1. amorphous SiO2 bearing 4.1 silicon-bound CH3 groups per square nanometer, C atom (in C12H28HfO4; bonded to 3 H and C; one of 8 alike) of reacted Hf(OiPr)4 (split into C9H21HfO3 (on O) and C3H7O (on Si)), θ = 0.34 nm⁻²: r2SCAN+rVV10 (remark: one small patch, and a learned potential made the glass; other products may be lower) C–H bond length 1.09 Å, carbon–carbon bond length 1.52 Å, height z (z = 0 at the top heavy atom of the adsorbate-free surface) 3.3 Å
2. rock-salt MgO:(B,N) with 1 B_Mg and 1 N_O in 16 formula units, most favorable arrangement found, cell and ions relaxed, space group Cm (No. 8), referred to pseudo-cubic axes a ≤ b ≤ c: DFT-LDA (remark: not checked against measurements; includes local shifts around the defects) average Mg polar off-centering along a 0.020 Å, mean Mg polar displacement ⟨ub⟩ 0.034 Å, mean polar off-centring of magnesium along the c axis 0.034 Å, point-charge polarization with formal ionic charges 24.8 μC/cm²
3. one adsorbed Zn atom on an Al(111) substrate: DFT (PBEsol) (remark: the same calculation in r2SCAN+rVV10 missed its lab check on metal adatoms) adatom adsorption energy E_ads (gas-phase atom as zero, negative if bound) -0.962 eV
4. amorphous gallium zinc oxide with an atomic Ga:Zn ratio of 1:2, Ga atom (bonded to 4 O; 3.75 Å from the defect) at an O vacancy holding one H (charge +1; as H on metal; the missing O was bonded to 4 Zn; nearest metals Zn at 1.7 Å, Zn at 1.9 Å, Zn at 2.1 Å, Zn at 2.4 Å and Zn at 3.4 Å): HSE06 on r2SCAN geometries (remark: such values missed their lab check; a learned potential made the glass) ⁷¹Ga QCC (C_Q) 22.6 MHz
5. sapphire (Al2O3), O–Y defect pair (O_i–Y_Al), charge +1, spin 1/2, about C1 symmetry, nucleus: O with 3 Al at 1.85 to 1.98 Å and 1 Y at 2.31 Å, 3.34 Å from the atom with the most spin: HSE06 hybrid DFT isotropic part of the ¹⁷O hyperfine tensor -12.5 MHz, electron–nuclear dipolar coupling constant T for ¹⁷O (A∥ = A_iso + 2T) -8.23 MHz, eQV_zz/h at the ¹⁷O nucleus 2.51 MHz, asymmetry parameter η 0.87, net spin within the atom's Voronoi cell 0.046 electrons, spin-up minus spin-down s occupation in the atom's PAW sphere 0.002 electrons
6. aqueous cleavage of the Si-F bond of Si(OSiH3)3-F (a cluster model of fluorinated SiO2) by OH⁻, associative pathway, 3 additional explicit waters, etchant concentration 1 mol/L: B3LYP-D4/C-PCM (remark: this method missed its lab check; rough, as its top isn't a saddle) free energy difference at 25 °C between the two points that fix the ωB97M-V barrier (upper minus lower) 52.0 kJ mol⁻¹
7. amorphous InGaZnO4 slab bearing 6.9 OH per square nanometer of surface, band of the Ga-O stretch of OH bonded to Ga (the lower in wavenumber of 2 such; one mode per cell) at the reacting site after the step O-H* + AlMe3 → O-AlMe2* + CH4, A_cell = 1.2 nm²: r2SCAN+rVV10 (remark: one small patch, and a learned potential made the glass; the product may have lower forms) d_avg of the bonds involved in the stretching mode 1.825 Å, Cartesian harmonic force constant k coupling the two atoms along their bond 16.1 eV/Å²
8. CHCOH adsorbed on Al/Ru-terminated RuAl(110): optB88-vdW//rev-vdW-DF2 (remark: the same calculation in rev-vdW-DF2 missed its lab check) adsorption energy (negative values indicate binding) -3.29 eV, formation energy referenced to gas-phase CH4, H2O and H2 2.14 eV
9. subsurface interstitial F under the Mo(111) surface, the most weakly bound atom of an adsorbed layer of 5.8 F atoms/nm² (3 per cell), with the others left on the surface, most stable site 2.15 to 4.3 Å deep: rev-vdW-DF2 vertical offset of F above the highest atoms of the clean substrate -3.66 Å, shortest F–Mo distance 2.04 Å, minimum separation between this F and the remaining F adatoms 5.86 Å, atoms-in-molecules (AIM) charge of fluorine -0.81 e
10. rutile TiO2 with 2 Ga for Ti and 1 O vacancy in 8 formula units, lowest arrangement found, (101) film clamped to the lattice of SnO2, space group P1: DFT-LDA (remark: not checked against measurements; for one orientation of the dopants; the film keeps a shear from its dopants' order) in-plane film strain due to the basal lattice mismatch (positive if tensile) 3.85 %, in-plane strain imposed via lattice parameter c (positive = tensile) 8.36 %
11. Zn substituting for Cu in amorphous Cu50Zr50, site-averaged: r2SCAN meta-GGA (remark: not checked against measurements; a learned potential made the glass; some hops end in hardly any well; only 1 site gave a value; sites were chosen for an easy hop of the host's atom) vacancy-mediated migration barrier into an adjacent Cu vacancy 0.29 eV
12. F on O's site in amorphous Ga-Zn oxide (Ga:Zn = 1:1), Fermi level at the conduction band minimum, against ½F2 and ½O2: r2SCAN meta-GGA (remark: a learned potential made the glass; not checked against measurements; some of its traps are shallow in r2SCAN, and may ionise in a larger cell) standard deviation of the formation energy over sites, charge state -1 0.34 eV
13. ordered Ga0.75Al0.25P (#215), Al-site Pt (Pt_Al), ordered alloy: DD-RSH-CAM (remark: a lower state may be missing; a charge may not be stable) emission linewidth at 300 K for electron capture by the 0 charge state 0.26 eV
14. amorphous indium zinc oxide with an atomic In:Zn ratio of 1:2, Zn atom (bonded to 4 O; 2.61 Å from the defect) at interstitial H (charge +1; as a hydroxyl; nearest metals Zn at 2.3 Å, Zn at 2.4 Å, Zn at 2.6 Å, Zn at 2.6 Å and Zn at 2.6 Å): LAK on r2SCAN geometries (remark: such values missed their lab check; a learned potential made the glass) QCC C_Q for Zn-67 25.9 MHz
15. amorphous indium gallium oxide with an atomic In:Ga ratio of 1:2, O atom (neighbours Ga at 1.83 Å (which has 3 O), Ga at 1.85 Å (4 O), Ga at 2.19 Å (4 O); 1.78 Å from the defect) at an O vacancy holding one H (charge 0; as H on metal; the missing O was bonded to 3 Ga; nearest metals Ga at 1.6 Å, Ga at 2.2 Å, Ga at 2.6 Å, Ga at 2.8 Å and Ga at 3.1 Å): HSE06 on r2SCAN geometries (remark: a learned potential made the glass; this form is never the stable one in HSE06) s-like net spin within the atom's PAW radius 0.006 electrons, p-orbital spin population in the atom's PAW sphere 0.079 electrons
16. Cu (#225), freestanding (111) thin film (t = 1.24 nm), 6 atomic layers thick, top surface covered by an ordered chlorine overlayer at 9 atoms nm⁻², T = 300 K, current ∥ [1-21]: PBEsol on rescaled r2SCAN geometries (remark: not checked against measurements; the adsorbed atoms are so close that they probably repel and overlap) ballistic Landauer conductance per width 17.6 G₀/nm, ballistic electrical conductance divided by cross-section area 1.11 ×10¹⁵ S/m², ballistic conductance per unit area normalised by its bulk value 0.972, electrical conductivity normalized to the bulk value for the same constant relaxation time 0.837, ballistic conductance normalised by that of the bare film for the same transport direction 0.972
17. TaN(100) (cubic, clean, distorted), C atom (bonded to H, C and 2 Co) of intact adsorbed dicobalt hexacarbonyl tert-butylacetylene, θ = 0.65 nm⁻²: r2SCAN ΔSCF on r2SCAN+rVV10 geometries (remark: its lab check passed, but had no case like this; the thin slab distorts; the surface is metastable, as it has a lower form; a lower magnetic state wasn't used; partly dissociated, with a bond stretched by over 18%; the slab is probably too thin, so it may be 0.4 eV off) BE(C 1s) relative to the Fermi edge with single-line experimental calibration 283.60 eV
18. the aqueous oxidation of the Si-C bond of Si(OH)F2-CH3 (a cluster model of a low-k organosilicate) by HO2⁻, 3 further explicit waters, etchant at 1 mol/L, multistep oxidation: PBE0-D3(BJ)/SMD//B3LYP-D4 (remark: this method missed its lab check) Gibbs energy of activation at 25 °C taken as the largest increase from the reactants or any preceding minimum 100.9 kJ mol⁻¹, lg(k/s⁻¹) per bond from Eyring theory at 25 °C and c(etchant) = 1 mol/L -4.9
19. ScAl (#221), Sc-site Mg (Mg_Sc): r2SCAN meta-GGA QTAIM atomic charge q(Mg) 1.53 e, local magnetic moment on Mg 0 μ_B, V_rel -1.4 Å^3, nearest Mg–Al separation 2.91 Å, nearest Mg–Sc separation 3.33 Å
20. GaSb (F-43m) at a substitutional Si doping level of 2.7×10²⁰ cm⁻³ (Sb-site dopant fraction x = 1.56%), ordered doping with neutral centers, lattice parameters constrained to undoped r2SCAN+rVV10 values, excluding spin-orbit coupling: TASK on r2SCAN geometries (remark: the same calculation in HSE06 missed its lab check) optical band gap widening of the undoped host with the same number of holes in the rigid-band model 0.322 eV, optical effective mass of the undoped host at the same hole concentration in the rigid-band approximation 0.293 m_e, unscreened Drude plasma frequency of the pure host with equivalent rigid-band hole doping 1.14 eV
21. wurtzite AlN alloyed with Mg and Si at 8.33% and 8.33% of the cation sites, respectively, (0001) film biaxially strained by +1%, one Al40Mg4Si4N48 SQS, P reversal in 48 f.u., lowest path found, path unconstrained: DFT-LDA (remark: not checked against measurements) polarisation switching barrier 84.1 meV per formula unit
22. α-In2Se3-structured Ga2Te3 single layer, octahedrally coordinated cations with a centred middle anion (AbCaB), lattice of the polar phase: r2SCAN+rVV10 (remark: not checked against measurements; the gap closes away from the polar form, so it's sensitive to the k-mesh; the polar form is unstable) relative energy with respect to the polar structure 421.08 meV per 5-atom cell
23. beta-SiC, C-site Na (Na_C), charge state +2, 1 unpaired electron, off-center Na, free-carrier scattering neglected, defect concentration 1×10²⁰ cm⁻³: PBEsol (partly with r2SCAN force constants) + T-matrix and Boltzmann transport (remark: the same calculation in r2SCAN missed its lab check on dopants that give free carriers; leaves out scattering by the defect's spin or reorientation; from a small supercell, whose images affect the defect strongly; rough, as an atom is too loosely held to be harmonic) κL (300 K, defect mass perturbation only) 441 W/mK
24. a-Si3N4 with mixed NH2/NH termination (restructured, HCl uptake of 1.7 molecules nm⁻²), removal of one surface atom as NH3(g), A = 1.16 nm² per surface cell: r2SCAN+rVV10 (remark: not checked against measurements; a rebuilt layer, which a real surface needn't reach; an upper bound; one patch of a glass that a learned potential made; the starting surface has a lower form) removal energy at the easiest site found, with any ligands taken from the surface 1.73 eV